Calculated properties

Q: What does HSE06 give for Pt_Si in diamond cubic silicon?
A: The (2+/+) CTL above the VBM is 0.05 eV, the (2+/+) CTL below the CBM is 1.09 eV, the (+/0) CTL above the VBM is 0.38 eV, the (+/0) CTL below the CBM is 0.76 eV, the (0/-) CTL above the VBM is 0.84 eV and the (0/-) CTL below the CBM is 0.30 eV.
Experimentally, Si (Fd-3m) has a defect level above the valence band of 70 meV (for Pt, double donor, ++/+, approximate), a defect level above the valence band of 0.09 eV (single crystal, for Pt, double donor, +/++, substitutional, DLTS), a defect level above the valence band of 0.32 eV (for Pt, deep donor), a defect level below the conduction band of 0.85 eV (for Pt, donor level, substitutional), a defect level above the valence band of 0.34 eV (for Pt, acceptor) and a defect level below the conduction band of 0.23 eV (for Pt, acceptor, substitutional).

Q: What does r2SCAN give for the Y2Co3Si5(110) surface [Ibam, no. 72] (top layer Si, then 2 Co)?
A: The workfunction is 4.72 eV.

Task: estimate the HSE06 result for the (V_Ge + V_Ge) complex in zinc blende Si0.5Ge0.5 [F-43m, no. 216] (ordered alloy) (remark: v_Ge–v_Ge(0) can rearrange into a lower defect; v_Ge–v_Ge(-1) can rearrange into a lower defect).
Answer: (0/-) CTL above the VBM 0.37 eV and (0/-) CTL below the CBM 0.73 eV

Task: estimate the r2SCAN result for the alpha-sodium thiophosphate(100) surface (top layer S, then S and Na3P, from the bulk band edges).
Answer: E_vac − E_VBM 5.97 eV

Q: What does r²SCAN with HSE06 band edges give for V_S in ordered Mg0.5Hg0.25Zn0.25S [I-42m, no. 121] (optimal growth conditions for forming the defect) (remark: further charges may be stable)?
A: The formation energy with the Fermi level at midgap is 2.15 eV.

Q: What does r2SCAN give for the (010) surface of Sc7AsS5 [Cmcm] (ending in As over 2 S and 2 Sc)?
A: The isotropic part of the surface stress tensor (positive for tension) is 0.3 N/m.

Task: estimate the r²SCAN with HSE06 band edges result for O_i in orthorhombic perovskite yttrium scandate.
Answer: (+/0) CTL above the VBM 0.70 eV, (+/0) CTL below the CBM 5.63 eV, (0/2-) CTL above the VBM 2.41 eV and (0/2-) CTL below the CBM 3.92 eV

Q: What does r2SCAN give for Hf2AlC MAX phase [P63/mmc]?
A: The E_f is -0.77 eV/atom.